Calculated properties

At the r2SCAN meta-GGA level, the (121) surface of LiCrSiO4 (Pnma) shows a surface energy of 1.44 J/m2.

According to r2SCAN+rVV10, Nb3V2Ge3C (P63/mcm) has a density of 7.96 g/cm³, an energy above competing phases of -33 meV/atom, a cohesive energy of 6.19 eV/atom and a states at Fermi level of 0.53 per eV per atom.

According to DFT (PBEsol), MoCr3Ge4 (R3) has a density of 8.25 g/cm³, an energy above competing phases of 113 meV/atom and a states at Fermi level of 0.80 per eV per atom.

At the r2SCAN+rVV10 level, Na2Tb3Mg2B4 (P-3m1) (remark: 4f moments left out) shows a net moment of 0.00 μB/atom.

According to r2SCAN meta-GGA, tetragonal Al4BaCu9 (I4/mcm, no. 140) has a calculated band gap of 0.00 eV.

At the HSE06 hybrid DFT level, rhombohedral Mg23Mo8O48Os (R3, no. 146) shows a volume of 10.4 Å³/atom.

At the r2SCAN+rVV10 level, Cd2Sb4SiBr8 (P3m1) shows a shear modulus of 8 GPa and a Young's modulus of 21 GPa.

At the DFT (PBEsol) level, the (211) surface of tetragonal Pt8V (I4/mmm, no. 139) shows a work function of 5.19 eV.